DFT-LDA run on Al5 Zn2 [C2/m, No. 12], Ga atom occupying a Zn lattice site, 1/10 substitution (remark: doubtful) finished: mean density of states in a window of roughly ±0.4 eV centred on EF = 0.358 states/eV per atom
DFT (PBEsol) run on Hf1 O5 W1 [Pm, No. 6], N atom occupying an O lattice site (site 4 of 5), doped with 10% nitrogen (remark: doubtful) finished: mean density of states in a window of roughly ±0.4 eV centred on EF = 0.208 states/eV per atom
DFT (PBEsol) run on TiWO4 [Pc] finished: mean density of states in a window of roughly ±0.4 eV centred on EF = 0.457 states/eV per atom
r2SCAN meta-GGA run on Mo1 S4 V1 [P-6m2, No. 187] finished: mean density of states in a window of roughly ±0.4 eV centred on EF = 0.157 states/eV per atom, spin polarization P close to the Fermi level = -36.37 %, maximum atom-resolved spin moment = 0.849 μ_B
DFT-LDA run on Ag3In [P-3m1], neutral Ag-on-In antisite, 36-atom cell (remark: doubtful) finished: mean density of states in a window of roughly ±0.4 eV centred on EF = 0.308 states/eV per atom
DFT-LDA run on Mo2 Nb1 S8 Ti1 [P3m1, No. 156], Sb atom occupying a Mo lattice site (site 2 of 2), 1/6 substitution finished: mean density of states in a window of roughly ±0.4 eV centred on EF = 0.411 states/eV per atom
revTPSS run on Co3 Ni1 Si8 [Pmmm, No. 47], Pt atom occupying a Co lattice site (site 2 of 2), 1/6 substitution finished: mean density of states in a window of roughly ±0.4 eV centred on EF = 0.219 states/eV per atom
DFT (PBEsol) run on Au2 P2 Pb1 [Cmcm, No. 63], neutral Au vacancy defect (2-fold site), supercell size: 30 atoms finished: mean density of states in a window of roughly ±0.4 eV centred on EF = 0.319 states/eV per atom
DFT (PBEsol) run on Ca1 Co1 Mn1 P2 [I-4m2, No. 119], neutral antisite Co on the Mn sublattice, supercell size: 25 atoms finished: mean density of states in a window of roughly ±0.4 eV centred on EF = 0.548 states/eV per atom
DFT (PBEsol) run on Al1 Co1 [R-3m, No. 166] finished: mean density of states in a window of roughly ±0.4 eV centred on EF = 0.922 states/eV per atom, spin polarization P close to the Fermi level = -26.09 %, maximum atom-resolved spin moment = 0.602 μ_B
r2SCAN meta-GGA run on Au1 In1 O2 [R-3m, No. 166] finished: mean density of states in a window of roughly ±0.4 eV centred on EF = 0.097 states/eV per atom
revTPSS run on Ta4W2CN5 [Pm], S substituting for N (site 5 of 5), 1 in 10 finished: mean density of states in a window of roughly ±0.4 eV centred on EF = 0.327 states/eV per atom
r2SCAN meta-GGA run on Ti [P6/mmm], neutral O interstitial, 36-atom cell finished: mean density of states in a window of roughly ±0.4 eV centred on EF = 0.902 states/eV per atom
DFT-LDA run on Pd1 Si8 Ti4 Zr3 [Pm, No. 6], Sc atom occupying a Ti lattice site (site 1 of 4), doped with 25% scandium finished: mean density of states in a window of roughly ±0.4 eV centred on EF = 0.564 states/eV per atom
DFT-LDA run on ThNi2 [Fd-3m], neutral Th vacancy, 24-atom cell finished: mean density of states in a window of roughly ±0.4 eV centred on EF = 0.760 states/eV per atom
DFT (PBEsol) run on C1 Si7 [P-43m, No. 215] finished: mean density of states in a window of roughly ±0.4 eV centred on EF = 0.100 states/eV per atom
r2SCAN meta-GGA run on FeCoNi6 [P4/mmm] finished: mean density of states in a window of roughly ±0.4 eV centred on EF = 0.822 states/eV per atom, spin polarization P close to the Fermi level = -67.36 %, maximum atom-resolved spin moment = 3.146 μ_B
DFT (PBE) run on Mo1 S8 Ta2 W1 [Pmm2, No. 25], neutral S vacancy defect (site 2 of 4), supercell size: 24 atoms finished: mean density of states in a window of roughly ±0.4 eV centred on EF = 0.245 states/eV per atom
DFT (PBEsol) run on Ca2CdGe [Fmmm], Hf substituting for Ca (14-fold site), 25% Hf (remark: doubtful: the average over energy may be far from the value at the Fermi level itself, and can even change the other way) finished: mean density of states in a window of roughly ±0.4 eV centred on EF = 0.477 states/eV per atom
DFT-LDA run on TaSnSe4 [P-3m1], Sb substituting for Sn, 1 in 4 finished: mean density of states in a window of roughly ±0.4 eV centred on EF = 0.396 states/eV per atom
r²SCAN+rVV10 run on alpha-WB [I4_1/amd, No. 141] finished: mean density of states in a window of roughly ±0.4 eV centred on EF = 0.294 states/eV per atom
rev-vdW-DF2 run on As4 Sc3 Th1 [Pm-3m, No. 221], Sr atom occupying a Th lattice site, 1/4 substitution finished: mean density of states in a window of roughly ±0.4 eV centred on EF = 0.226 states/eV per atom
revTPSS run on La1 Sb1 Te1 [P4/nmm, No. 129], neutral antisite Sb on the Te sublattice, supercell size: 24 atoms (remark: doubtful) finished: mean density of states in a window of roughly ±0.4 eV centred on EF = 0.291 states/eV per atom
LAK run on H4 Hf1 V2 [I4_1/a, No. 88] finished: mean density of states in a window of roughly ±0.4 eV centred on EF = 0.403 states/eV per atom